Computed values

When a strontium dopant on a gallium site (Sr_Ga) in alpha-gallium sesquioxide is calculated with HSE06 hybrid DFT (remark: the carriers may be the host's own; a charge may not be stable; a further charge may be stable; not checked against measurements), the most positive stable charge is 3 e.
We ran DD-RSH-CAM on a copper dopant on a germanium site (Cu_Ge) in zinc-blende GeSi (remark: a charge may not be stable; this method missed its lab check) and found that its most positive stable charge is 1 e.
We ran DD-RSH-CAM on a gold dopant on an arsenic site (Au_As) in α-diarsenic triselenide (4e Wyckoff site, 3 Se neighbours, mean distance 2.43 Å) (remark: a further charge may be stable) and found that its most positive stable charge is 2 e and its lowest stable charge state q is -2 e.
We ran DD-RSH-CAM on a scandium dopant on a titanium site (Sc_Ti) in anatase titanium(IV) oxide (remark: a further charge may be stable; this method missed its lab check) and found that its most positive stable charge is 2 e.
We ran HSE06 hybrid DFT on interstitial chlorine (Cl_i) in orthorhombic MgZnO2 in Pmc21 (ordered alloy) (remark: a lower state may be missing; a further charge may be stable; the guest may have taken a host atom's site; this method missed its lab check) and found that its most positive stable charge is 1 e and its lowest stable charge state q is -1 e.
We ran DD-RSH-CAM on a nitrogen dopant on a tellurium site (N_Te) in monoclinic BiSbTe3 in P2/m (ordered alloy, 2n site, 1 Sb + 2 Bi nearest neighbours at a mean 3.04 Å) (remark: this method missed its lab check) and found that its most positive stable charge is 0.00 e and its lowest stable charge state q is -1 e.
We ran HSE06 hybrid DFT on a chlorine dopant on a selenium site (Cl_Se) in cubic Zn4SeS3 in P-43m (ordered alloy) (remark: this method missed its lab check) and found that its most positive stable charge is 1 e and its lowest stable charge state q is 0.00 e.
We ran r²SCAN+rVV10 with HSE06 band edges on a germanium dopant on a cadmium site (Ge_Cd) in cubic Mg3CdTe4 in P-43m (ordered alloy) and found that its most positive stable charge is 2 e and its lowest stable charge state q is 0.00 e.
When Nb on Mg's site in MgZnSe2 in P-4m2 (an ordered alloy) is calculated with r²SCAN+rVV10 with HSE06 band edges (remark: a charge may not be stable), the most positive stable charge is 3 e.
We ran r²SCAN with HSE06 band edges on a palladium dopant on an aluminum site (Pd_Al) in rhombohedral lanthanum aluminium oxide in R-3c and found that its most positive stable charge is 1 e and its lowest stable charge state q is -3 e.
When a lead dopant on an aluminum site (Pb_Al) in luzonite Ga3AlAs4 in P-43m (ordered alloy) is calculated with HSE06 hybrid DFT (remark: this method missed its lab check), the most positive stable charge is 1 e and the lowest stable charge state q is 0.00 e.
When a lead dopant on a hafnium site (Pb_Hf) in baddeleyite-type hafnium(IV) oxide is calculated with DD-RSH-CAM (remark: a further charge may be stable), the most positive stable charge is 0.00 e and the lowest stable charge state q is -2 e.
We ran HSE06 hybrid DFT on Ir on Al's site in InAl3As4 in P-43m (an ordered alloy) (remark: a charge may not be stable) and found that its most positive stable charge is 2 e.
When a lanthanum dopant on a gallium site (La_Ga) in cubic Ga3AlP4 in P-43m (ordered alloy) is calculated with DD-RSH-CAM (remark: a charge may not be stable), the most positive stable charge is 1 e and the lowest stable charge state q is 0.00 e.
When an antimony dopant on a phosphorus site (Sb_P) in cubic InAl3P4 in P-43m (ordered alloy) is calculated with DD-RSH-CAM, the most positive stable charge is 1 e and the lowest stable charge state q is 0.00 e.
When interstitial ruthenium (Ru_i) in cubic dysprosium sesquioxide is calculated with DD-RSH-CAM (remark: a lower state may be missing; the carriers may be the host's own; a charge may not be stable; a further charge may be stable; this method missed its lab check), the most positive stable charge is 6 e.
When Ni on Zn's site in Zn2SnO4 in P4122 (on the 4a site with 6 O neighbours at a mean 2.13 Å) is calculated with HSE06 hybrid DFT (remark: a further charge may be stable; this method missed its lab check), the most positive stable charge is 2 e and the lowest stable charge state q is 0.00 e.
When interstitial manganese (Mn_i) in rhombohedral dibismuth tritelluride in R-3m is calculated with r²SCAN+rVV10 with HSE06 band edges (remark: a lower state may be missing; a further charge may be stable; this method missed its lab check), the most positive stable charge is 2 e and the lowest stable charge state q is 1 e.
We ran r²SCAN with HSE06 band edges on Re on C's site in Si2CN4 in Aea2 (remark: the carriers may be the host's own; a charge may not be stable) and found that its most positive stable charge is 3 e and its lowest stable charge state q is -3 e.
When Pb on Bi's site in rhombohedral Bi2Se3 in R-3m is calculated with DD-RSH-CAM (remark: this method missed its lab check), the most positive stable charge is 0.00 e and the lowest stable charge state q is -1 e.
When a strontium dopant on a niobium site (Sr_Nb) in ferroelectric lithium metaniobate in R3c is calculated with r²SCAN with HSE06 band edges, the most positive stable charge is 3 e and the lowest stable charge state q is -3 e.
We ran r²SCAN with HSE06 band edges on an arsenic dopant on an indium site (As_In) in tetragonal InAlP2 in P-4m2 and found that its most positive stable charge is 2 e.
We ran HSE06 hybrid DFT on an iodine dopant on an arsenic site (I_As) in CuAu-ordered GaAlAs2 in P-4m2 (ordered alloy) (remark: a further charge may be stable) and found that its most positive stable charge is 2 e and its lowest stable charge state q is 0.00 e.
We ran HSE06 hybrid DFT on a titanium dopant on a magnesium site (Ti_Mg) in cubic MgZn3Se4 in P-43m (ordered alloy) (remark: this method missed its lab check) and found that its most positive stable charge is 2 e and its lowest stable charge state q is 0.00 e.
We ran r²SCAN+rVV10 with HSE06 band edges on an erbium dopant on a molybdenum site (Er_Mo) in 3R-moly disulfide in R3m (remark: this method missed its lab check) and found that its most positive stable charge is 0.00 e.
We ran DD-RSH-CAM on a germanium dopant on a sulfur site (Ge_S) in stibnite diantimony trisulfide (4c site, 3-fold coordinated by antimony, average site–Sb distance 2.75 Å) (remark: a further charge may be stable) and found that its most positive stable charge is 4 e and its lowest stable charge state q is -2 e.
We ran HSE06 hybrid DFT on interstitial manganese (Mn_i) in monoclinic tetraboron carbide in Cm (remark: a lower state may be missing; this method missed its lab check) and found that its most positive stable charge is 2 e and its lowest stable charge state q is -2 e.
When a silicon dopant on an antimony site (Si_Sb) in cubic Al4Sb3As in P-43m (ordered alloy) is calculated with r²SCAN+rVV10 with HSE06 band edges (remark: this method missed its lab check), the most positive stable charge is 0.00 e and the lowest stable charge state q is -1 e.
When an iron dopant on a lead site (Fe_Pb) in rhombohedral lead zirconate titanate 50/50 in R3m (lattice site of multiplicity 3 and Wyckoff letter a, bonded to 9 O, bond lengths averaging 2.77 Å) is calculated with r²SCAN with HSE06 band edges (remark: a lower state may be missing; this method missed its lab check), the most positive stable charge is 3 e.
We ran r²SCAN with HSE06 band edges on an Au atom occupying a Te lattice site in paratellurite (tellurium dioxide) (remark: a further charge may be stable) and found that its most positive stable charge is 1 e.
We ran r²SCAN+rVV10 with HSE06 band edges on an iodine dopant on an arsenic site (I_As) in cubic In3AlAs4 in P-43m (ordered alloy) and found that its most positive stable charge is 2 e and its lowest stable charge state q is 0.00 e.
We ran HSE06 hybrid DFT on interstitial silver (Ag_i) in rhombohedral indium(II) selenide (remark: a lower state may be missing; this method missed its lab check) and found that its most positive stable charge is 1 e and its lowest stable charge state q is 0.00 e.